Simulation summary

r²SCAN run on OsSbSe [No. 14] finished: lattice thermal conductivity in its best direction at 300 K by the Boltzmann equation in r2SCAN = 23.80 W/(m K), rise in the lattice thermal conductivity in r2SCAN at 300 K with one isotope of each element = 3.4 %
r²SCAN run on LuAsO4 [No. 141] finished: lattice thermal conductivity in its best direction at 300 K by the Boltzmann equation in r2SCAN = 12.46 W/(m K)
r²SCAN run on BeP2 [C2/c] finished: lattice thermal conductivity in its best direction at 300 K by the Boltzmann equation in r2SCAN = 90.98 W/(m K)
r2SCAN+rVV10 run on 2H-MoSe2 [No. 194] finished: lattice thermal conductivity in its best direction at 300 K by the Boltzmann equation in r2SCAN = 49.07 W/(m K)
r²SCAN run on CsPt2Se3 [No. 166] finished: lattice thermal conductivity in its best direction at 300 K by the Boltzmann equation in r2SCAN = 3.03 W/(m K)
r²SCAN run on melilite-type La2Be2GeO7 finished: lattice thermal conductivity in its best direction at 300 K by the Boltzmann equation in r2SCAN = 7.06 W/(m K)
r²SCAN run on ThRhSb [F-43m] finished: lattice thermal conductivity in its best direction at 300 K by the Boltzmann equation in r2SCAN = 3.80 W/(m K)
r²SCAN run on spinel CdIn2O4 [No. 227], temperature: 300 finished: lattice thermal conductivity in its best direction at 300 K by the Boltzmann equation in r2SCAN = 16.56 W/(m K), mean lattice thermal conductivity with one isotope of each element at 300 K by the Boltzmann equation in r2SCAN = 16.69 W/(m K), share of the heat-carrying phonons' scattering that is by four-phonon collisions at 300 K by the Boltzmann equation in r2SCAN = 4.9 %, free path beyond which half of the heat is carried at 300 K by the Boltzmann equation in r2SCAN = 168.9 nm, lattice thermal conductivity along a at 300 K by the Boltzmann equation in r2SCAN = 16.56 W/(m K), lattice thermal conductivity along b at 300 K by the Boltzmann equation in r2SCAN = 16.56 W/(m K)
r²SCAN run on InAsTe3 [No. 14], temperature: 300 finished: lattice thermal conductivity in its best direction at 300 K by the Boltzmann equation in r2SCAN = 0.46 W/(m K), mean lattice thermal conductivity with one isotope of each element at 300 K by the Boltzmann equation in r2SCAN = 0.35 W/(m K), share of the heat-carrying phonons' scattering that is by four-phonon collisions at 300 K by the Boltzmann equation in r2SCAN = 19.0 %, free path beyond which half of the heat is carried at 300 K by the Boltzmann equation in r2SCAN = 5.0 nm, lattice thermal conductivity along a at 300 K by the Boltzmann equation in r2SCAN = 0.34 W/(m K), lattice thermal conductivity along b at 300 K by the Boltzmann equation in r2SCAN = 0.31 W/(m K)
r²SCAN run on AgCuZnGeTe4 [I-4], temperature: 300 finished: lattice thermal conductivity in its best direction at 300 K by the Boltzmann equation in r2SCAN = 3.78 W/(m K), mean lattice thermal conductivity with one isotope of each element at 300 K by the Boltzmann equation in r2SCAN = 3.72 W/(m K), share of the heat-carrying phonons' scattering that is by four-phonon collisions at 300 K by the Boltzmann equation in r2SCAN = 18.5 %, free path beyond which half of the heat is carried at 300 K by the Boltzmann equation in r2SCAN = 101.3 nm, lattice thermal conductivity along a at 300 K by the Boltzmann equation in r2SCAN = 3.78 W/(m K), lattice thermal conductivity along b at 300 K by the Boltzmann equation in r2SCAN = 3.78 W/(m K)
r2SCAN+rVV10 run on Sr3Ga2P4 [No. 15] finished: lattice thermal conductivity in its best direction at 300 K by the Boltzmann equation in r2SCAN = 2.86 W/(m K)
r²SCAN run on B3 AlSb finished: lattice thermal conductivity in its best direction at 300 K by the Boltzmann equation in r2SCAN = 61.38 W/(m K)
r²SCAN run on Ba2Zn2Sb2O [No. 194] finished: lattice thermal conductivity in its best direction at 300 K by the Boltzmann equation in r2SCAN = 3.20 W/(m K)
r2SCAN+rVV10 run on InGa2Te3 [No. 12] finished: lattice thermal conductivity in its best direction at 300 K by the Boltzmann equation in r2SCAN = 7.62 W/(m K)
r²SCAN run on Ag2ZnGeSeS3 [Cm] finished: lattice thermal conductivity in its best direction at 300 K by the Boltzmann equation in r2SCAN = 1.09 W/(m K)
r²SCAN run on Y2BeAlBO7 [P21] finished: lattice thermal conductivity in its best direction at 300 K by the Boltzmann equation in r2SCAN = 6.12 W/(m K)